{"compound": "VTi6Sb2", "space_group": "P-62m", "system": "neutral antimony on the titanium site (13-fold site), relative to the pure elements, supercell of 27 atoms", "method": "r2SCAN meta-GGA", "defect formation energy [eV]": 1.7}
{"compound": "PdAg2GaF6", "space_group": "P-1", "system": "neutral He interstitial, 30-atom cell, from the pure elements", "method": "HSE06 hybrid DFT", "remark": "doubtful: it includes the strain energy of another functional's geometry", "defect formation energy [eV]": 0.7}
{"compound": "Al4CuRu4Nb", "space_group": "Amm2", "system": "neutral aluminum on the ruthenium site (next to 4 Al, 4 Nb and 6 Ru), relative to the pure elements, supercell of 40 atoms", "method": "HSE06 hybrid DFT", "remark": "doubtful: it includes the strain energy of another functional's geometry", "defect formation energy [eV]": 1.8}
{"compound": "SnIn3", "space_group": "P4/mmm", "system": "neutral boron at an interstitial site, 32-atom simulation cell, In-rich chemical potentials", "method": "HSE06 hybrid DFT", "remark": "doubtful: it includes the strain energy of another functional's geometry", "defect formation energy [eV]": 2.3}
{"compound": "RbGaP", "space_group": "C2/m", "system": "neutral P interstitial, 36-atom cell, from the pure elements", "method": "r2SCAN meta-GGA", "defect formation energy [eV]": 1.3}
{"compound": "PdSr2Ge2", "space_group": "C2/m", "system": "neutral germanium vacancy (3-fold site), relative to the pure elements, supercell of 30 atoms", "method": "GGA-PBEsol", "defect formation energy [eV]": 1.8}
{"compound": "In8AuPd6", "space_group": "R-3", "system": "neutral gold on the palladium site, relative to the pure elements, supercell of 30 atoms", "method": "r2SCAN meta-GGA", "defect formation energy [eV]": 0.6}
{"compound": "PdLa2As", "space_group": "Cmcm", "system": "neutral arsenic vacancy, relative to the pure elements, supercell of 32 atoms", "method": "PET-OMat-S (machine-learned potential)", "defect formation energy [eV]": 3.5}
{"compound": "SnNbTi2", "space_group": "P4/mmm", "system": "neutral niobium vacancy, relative to the pure elements, supercell of 32 atoms", "method": "r2SCAN meta-GGA", "defect formation energy [eV]": 1.8}
{"compound": "ordered GeS0.25Te0.75", "space_group": "Cm", "system": "neutral tellurium vacancy (site 1 of 4), relative to the pure elements, supercell of 32 atoms", "method": "HSE06 hybrid DFT", "defect formation energy [eV]": 1.7}
{"compound": "Be2H4BNO3F2", "space_group": "R3", "system": "neutral boron on the beryllium site (site 1 of 2), relative to the pure elements, supercell of 52 atoms", "method": "HSE06+D3(BJ)", "remark": "doubtful: it includes the strain energy of another functional's geometry", "defect formation energy [eV]": 5.6}
{"compound": "CdK4Br6", "space_group": "R-3c", "system": "neutral cadmium vacancy, relative to the pure elements, supercell of 44 atoms", "method": "MACE-MPA-0 (machine-learned potential)", "defect formation energy [eV]": 2.9}